Li2 O4 W1 [Fd-3m, cubic] was studied in PBE, where its theoretical density equals 5.56 g/cc, its energy relative to competing phases equals 10 meV per atom and its E_coh equals 5.69 eV per atom.
Within r2SCAN, In2 Pd1 Sc1 [Cmcm, orthorhombic] is found to have a computed band gap of 0.00 eV.
Within r2SCAN, Cr1 H6 Li2 [P-62m, hexagonal] is found to have a theoretical density of 2.08 g/cc, an energy relative to competing phases of 80 meV per atom and an E_coh of 2.46 eV per atom.
Within PBE, Al1 O4 P1 [Cmcm, orthorhombic] is found to have a magnetization M of 0.00 μ_B/atom.
Within r2SCAN, K1 Nb1 O5 Ti1 [P21/m, monoclinic] is found to have a theoretical density of 3.61 g/cc, an energy relative to competing phases of 13 meV per atom and an E_coh of 6.24 eV per atom.
Within r2SCAN, Ba4 Fe4 O11 [C2/m, monoclinic] is found to have an E_f of -2.25 eV per atom.
L12 Fe3Ga was studied in PBE, where its magnetization M equals 1.74 μ_B/atom.
Within r2SCAN+U, Zn2CrO4 [Fd-3m] is found to have a theoretical density of 5.64 g/cc and an energy relative to competing phases of 134 meV per atom.